First-principles data

According to r²SCAN, La$_{2}$CdS$_{4}$ (space group I$\bar{4}$2d) has an electronic permittivity of 7.40.
According to r²SCAN, lead hexathiohypodiphosphate (Pb$_{2}$P$_{2}$S$_{6}$) (space group P2$_{1}$/c) has an electronic permittivity of 7.26.
At the r²SCAN level, BaMgB2O5 (space group C2) shows an electronic permittivity of 2.74.
According to r²SCAN, RbKWO$_{4}$ (space group C2/m) has an electronic permittivity of 2.54, a lowest optical vibration at Γ of 39 cm⁻¹ and a highest vibration at Γ, with the longitudinal shift of 939 cm⁻¹.
According to r²SCAN, KBiS2 (space group R-3m) has an electronic permittivity of 6.93.
At the r²SCAN level, BaMg$_{2}$F$_{6}$ (space group P4/mmm) shows an electronic permittivity of 2.07.
According to r²SCAN, RbAu(IO$_{3}$)$_{4}$ (space group P1) has an electronic permittivity of 3.85, a lowest optical vibration at Γ of 48 cm⁻¹ and a highest vibration at Γ, with the longitudinal shift of 834 cm⁻¹.
At the r²SCAN level, BaSn(PO4)2 (space group C2/m) shows an electronic permittivity of 2.81.